hafnium mononitride (Fm-3m, no. 225), point defect Ga_i by optB86b-vdW on r²SCAN geometries (remark: not checked against measurements; it pushes an atom of N off its site) => solution energy (against bulk Ga) 8.51 eV
γ-InSe (R3m) with N on 2% of the Se sites (3.4×10²⁰ cm⁻³), bulk layered crystal, periodic array of neutral dopants, site beside 3 In (in its layer's lower half, along z), at the undoped r2SCAN+rVV10 lattice, site symmetry 3m, no spin-orbit coupling by LAK on r²SCAN+rVV10 geometries (remark: not checked against measurements; another form is close in energy, and other methods may prefer it; its carriers are neither clearly free nor bound) => shift of the conduction band edge on doping (aligned at the host's cores) -0.047 eV, spectral weight kept by the conduction band edge 98 %, share of the conduction band edge on N 0.9 %, spin splitting of the conduction band edge (minority minus majority) 0.019 eV
gaseous TiF(OH)3, name: fluorotrihydroxotitanium by binary-encounter-Bethe (BEB) theory on G0W0 levels//ωB97X-D3(BJ) (remark: not checked against measurements) => total electron-impact ionization cross section at 200 eV 9.39 Å², total electron-impact ionization cross section at 500 eV 5.98 Å², total electron-impact ionization cross section at 1000 eV 3.75 Å²
dangling bond on oxygen bridging two hafnium atoms, with hydrogen introduced, near the interface of an amorphous HfO2 film on a single layer of MoS2, 1.2 Å into the amorphous HfO2 from interface 1 by HSE06+D3(BJ) (remark: one site in one model; shallow levels aren't counted; a lower structure may be missing) => stable charge across the gap of monolayer MoS2 0.00 e
clean (111) surface of copper, C atom (in C11H10Co2O5; bonded to H, C and 2 Co) of the adsorbed product of the step CCTBA → CO* + C11H10Co2O5* (CCTBA dissociates at its Co-C bond), coverage 1.14 per nm² by r²SCAN+rVV10 (remark: the product may have lower forms) => bond length C-H 1.08 Å, bond length C-C 1.33 Å, shortest bond length C-Co 1.91 Å, longest bond length C-Co 2.02 Å, height above the adsorbate-free surface's top heavy atom 3.4 Å
rock-salt magnesia, point defect Nb_Mg, charge +3, atom: O with 1 Nb at 1.99 Å and 5 Mg at 2.18 to 2.29 Å, 2.0 Å from the defect by r²SCAN ΔSCF (remark: such values missed their lab check) => core-level O 1s binding-energy shift (relative to the perfect crystal) 2.26 eV, initial-state part of the O 1s shift (relative to the perfect crystal) 2.83 eV, final-state (screening) part of the O 1s shift (relative to the perfect crystal) -0.57 eV
ordered AlSb0.125As0.875 (F-43m, no. 216), point defect Ni_i, an ordered alloy by DFT-r2SCAN => Bader charge of the Ni atom (defect charge +1) -0.22 e, Bader charge of the Ni atom (defect charge 0) -0.46 e
amorphous InGaZnO4 (cooled at 270 K/ps), O atom (neighbours Ga at 1.86 Å (which has 4 O), In at 2.25 Å (6 O), In at 2.32 Å (6 O)), defect-free, quenched sample 5, rearranged to a lower form, 1 eV broadening, energy scale calibrated to ZnO's measured peak by LAK with a full core hole on r²SCAN geometries (remark: such values missed their lab check; a learned potential made the glass) => onset of the O K-edge absorption (where the cross-section reaches 0.25 Mb) 531.64 eV, centroid of the O K-edge absorption (over 528 to 548 eV) 537.63 eV, peak energy of the O K-edge absorption (1st of 3 peaks) 533.3 eV, peak energy of the O K-edge absorption (2nd of 3 peaks) 535.9 eV, peak energy of the O K-edge absorption (3rd of 3 peaks) 539.5 eV
α-aluminium oxide (R-3c, no. 167), La_Al–C_Al complex, charge -2, C1 symmetry by PBEsol at r²SCAN's lattice => mean distance from C to 2 O neighbours (for the defect's C) 1.422 Å
cubic boron nitride, point defect N_B, charge -1, spin 1/2, about Cs symmetry, nucleus: N with 4 B at 1.54 to 1.57 Å, 2.38 Å from the atom with the most spin, mean of 2 alike by DFT-HSE06 => isotropic ¹⁴N hyperfine coupling a 8.26 MHz, axial ¹⁴N hyperfine coupling b (A∥ = a + 2b) 1.11 MHz, quadrupole coupling eQVzz/h of ¹⁴N -0.39 MHz, field-gradient asymmetry η 0.04, net spin on the atom (in its Voronoi cell) 0.019 electrons, net s spin on the atom (in its PAW sphere) 0.003 electrons
monoclinic hafnium dioxide (P21/c, no. 14), Ti_Hf–Ba_Hf complex, charge -3, spin 1/2, about C1 symmetry, nucleus: Hf with 7 O at 2.03 to 2.26 Å, 3.34 Å from the atom with the most spin by PBEsol on HSE06 geometries => net spin on the atom (in its Voronoi cell) 0.015 electrons
a parallel bilayer of GaSe-type AlS on GaS in AbbA AbbA stacking, sites lettered from the bottom, anions in capitals, strained to a common lattice by optB86b-vdW (remark: not checked against measurements) => energy relative to AbbA BccB stacking 62.43 meV per unit cell, interlayer spacing between the facing atomic planes 3.721 Å, electrostatic potential step (vacuum above minus below) 10.0 mV
hexagonal La2O3 (P-3m1), Y on La's site next to Zr on La's site, charge 0, spin 1/2, about Cs symmetry, nucleus: La with 7 O at 2.34 to 2.77 Å, 6.46 Å from the atom with the most spin, mean of 2 alike by PBEsol on HSE06 geometries (remark: this charge is never the stable one; the isotropic part lacks core polarization) => isotropic ¹³⁹La hyperfine coupling a 16.8 MHz, axial ¹³⁹La hyperfine coupling b (A∥ = a + 2b) -0.32 MHz
amorphous indium zinc oxide with an atomic In:Zn ratio of 5:1, O atom (bonded to 3 In and 1 Zn; 3.20 Å from the defect) at an O vacancy (charge 0; the missing O was bonded to 3 In; nearest metals In at 1.8 Å, In at 1.9 Å, In at 2.4 Å, Zn at 3.0 Å and In at 3.8 Å) by LAK on r²SCAN geometries (remark: such values missed their lab check; a learned potential made the glass; the sign means little, as η is near 1) => quadrupole coupling C_Q of ¹⁷O 0.99 MHz
BaTiO3-based perovskite alloy with 2 Na on the Ba sublattice and 2 Nb on the Ti sublattice per 8 formula units, one quasi-random cell, stress-free, space group Cm by r²SCAN+rVV10 (remark: not checked against measurements) => mean bond length of Na 2.746 Å, shortest bond of Na 2.574 Å, effective coordination number of Na 10.2, largest displacement of Na from its ideal site 0.32 Å, mean bond length of Ba 2.822 Å, shortest bond of Ba 2.731 Å
clean (110) surface of molybdenum, band of the C-H stretch of CH2 bonded to C and three Mo (the lower in wavenumber of 2 such; one mode per cell) at the reacting site after the step Et* → CH2=CH2* + H* (earlier: Et is adsorbed alone), 1.1 nm² cell by r²SCAN+rVV10 (remark: such values missed their lab check in r2SCAN+rVV10; the product may have lower forms) => harmonic wavenumber 2476 cm-1, anharmonic wavenumber (Morse estimate) 2339 cm-1, harmonic wavenumber with D in place of H 1813 cm-1
the aqueous cleavage of the Si-Ge bond of Si(GeH3)2(OH)-GeH3 (a cluster model of SiGe) by NH2O⁻, 3 further explicit waters, etchant at 1 mol/L, associative path by LC-ωPBE-D3(BJ)/SMD//B3LYP-D4 (remark: this method missed its lab check; ωB97M-V's barriers for Ge and SiGe are far above those from measured etch rates) => Gibbs energy barrier at 25 °C (largest rise from the reactants or any minimum reached first) 44.5 kJ/mol, log10 of the Eyring rate per bond in s⁻¹ (25 °C, 1 mol/L of etchant) 5.0
interstitial Co in amorphous Nb2O5, mean over cells' lowest sites by PBEsol on r²SCAN geometries (remark: not checked against measurements; a learned potential made the glass; charge or spin leaves the guest in some cells; an electronic state is unsure) => transition level above valence band (+1/0) 2.19 eV
amorphous In-Zn oxide (In:Zn = 2:1), O atom (of a hydroxyl; neighbours Zn at 1.99 Å (which has 4 O), In at 2.15 Å (5 O), Zn at 2.32 Å (5 O); H at 0.987 Å; 0.99 Å from the defect) at interstitial H (charge +1; as a hydroxyl; nearest metals Zn at 2.3 Å, Zn at 2.4 Å, In at 2.7 Å, Zn at 2.9 Å and In at 2.9 Å) by LAK ΔSCF on r²SCAN geometries (remark: a learned potential made the glass; without the cell's charged background, about 0.2 eV higher per unit of positive charge) => core-level O 1s binding-energy shift (relative to its element's mean in the defect-free film) 1.92 eV
Pca2₁ Hf0.5Zr0.5O2 with 12.5% Gd on cation sites and 6.25% F on anion sites, stress-free, one quasi-random Hf14Zr14Gd4O60F4 cell, uniform polarization reversal through the tetragonal structure by r²SCAN+rVV10 (remark: the tetragonal structure is distorted) => mean travel of the anions relative to the cations 0.556 Å, effective charge of an anion over its travel -1.82 e
NiCl2(10-14), ligand transfer Cl* + HBr → Br* + HCl, which hands Br to a top Ni atom (originally bonded to 5 Cl), 1.44 nm² cell by r²SCAN+rVV10 (remark: the saddle may be that of another motion) => Bader charge of the reacting Ni atom at the transition state 1.05 e, Bader charge of the reacting Cl atom at the transition state -0.32 e, Bader charge of the reacting H atom at the transition state 0.38 e, Bader charge of the reacting Br atom at the transition state -0.55 e
CHCCHCCO adsorbed on the Rh (100) facet by detailed balance with unit sticking on RPBE//rev-vdW-DF2 (remark: the same calculation in rev-vdW-DF2 missed its lab check on binding energies) => log10 of the desorption rate constant in s⁻¹ (200 °C) -25.0, log10 of the desorption rate constant in s⁻¹ (300 °C) -17.1, log10 of the desorption rate constant in s⁻¹ (400 °C) -11.6
Sb substituting for Si at the (211) twin boundary in C11b MoSi2, substituting for Si 2.0 Å from the boundary plane, one solute atom per 0.85 nm² by DFT-r2SCAN (remark: not checked against measurements) => segregation energy from a substitutional site in bulk MoSi2 (negative if bound) 0.16 eV
bare Pd(111), ordered monolayer of the phosphonic acid C8H19O3P (R-PO(OH)2 → RPO3H* + ½ H2, R = octyl), 3.81 molecules per nm², 1 per cell by rev-vdW-DF2 (remark: not checked against measurements; r2SCAN+rVV10's magnetism here may be an artefact; without spin, though the layer may be magnetic) => reaction energy per molecule (from the uncoated surface and the gas, negative if favourable) -1.63 eV, reaction energy per area (from the uncoated surface and the gas, negative if favourable) -6.2 eV/nm²
Cd-doped zinc-blende ZnS (8.33% of cations replaced), stress-free, one quasi-random Zn44Cd4S48 cell by r²SCAN+rVV10 => mean Bader charge of Zn 0.97 e, mean Bader charge of Cd 0.92 e, mean Bader charge of S -0.96 e
C2H5 adsorbed on Ru(0001) precovered with 2.0 CH2CHCHCH2 per nm², 1.02 nm² cell by r²SCAN+rVV10//rev-vdW-DF2 (remark: the same calculation in rev-vdW-DF2 missed its lab check on clean surfaces) => formation energy (against CH4(g) and H2(g)) 0.91 eV, change in adsorption energy from the clean surface (positive if weaker) 0.19 eV
bixbyite scandium(III) oxide, point defect Mg_Sc, on the Sc site with 6 O neighbours at a mean 2.12 Å, net spin 1 μB at charge 0 and 0 μB at charge -1, in a metastable form at charge 0 by HISS (remark: the same atoms are lower as another defect; such values missed their lab check) => effective phonon energy (charge 0, along the 0/-1 configuration coordinate) 43 meV, relaxation energy (charge -1, from the geometry of charge 0) 1.64 eV, Huang Rhys factor (charge -1, from the geometry of charge 0) 29, effective phonon energy (charge -1, along the 0/-1 configuration coordinate) 52 meV, emission width at 0 K (electron capture at charge 0) 0.69 eV
gas-phase ligand exchange Ti(N(CH3)2)2Cl2 + AlH3 → TiH(N(CH3)2)2Cl + AlH2Cl by ωB97M-V on a saddle from the learned potential OrbMol-v2 (remark: not checked against measurements; DFT didn't confirm this saddle) => transition-state electronic energy relative to the separated reactants (singlet path, step 1 of 2) -71.5 kJ/mol
amorphous gallium zinc oxide with an atomic Ga:Zn ratio of 2:1, Zn atom (bonded to 4 O at 1.89 to 1.99 Å), defect-free, quenched sample 6 by LAK on r²SCAN geometries (remark: such values missed their lab check; a learned potential made the glass) => quadrupole coupling C_Q of ⁶⁷Zn 17.6 MHz
interstitial H in amorphous In2O3 (in cells of 150 atoms), 150-atom sample no. 2, Fermi level at the conduction band minimum, against ½H2 by HSE06 (relaxed in HSE06) (remark: a learned potential made the glass; not checked against measurements) => formation energy at the most stable site (charge +1) -1.81 eV, formation energy at the most stable site (charge -1, counting only the hydride at -1) 1.12 eV, formation energy at the most stable site (charge -1, as a hydroxyl beside two trapped electrons) 0.88 eV
bare buckled-dimer Ge(100)-p(2×2) surface, band of the symmetric Hf-N stretch of N bonded to two C and Hf (mixed with the rock of CH3 bonded to N; symmetric N-C stretch of CH3 bonded to N; one mode per cell) at the reacting site after the step Hf(NMe2)4 → Hf(NMe2)3* + NMe2*, 1.3 nm² cell by DFT-PBEsol (remark: another conformer than in r2SCAN+rVV10; the product may have lower forms) => harmonic wavenumber 535 cm-1
single Co adatom at an A step (with a square microfacet) of Ag(111) by r²SCAN+rVV10 => distance to the nearest Ag atom (at the step's foot) 2.58 Å, Bader charge (at the step's foot) 0.25 e, magnitude of its Hirshfeld spin moment (at the step's foot) 2.12 μB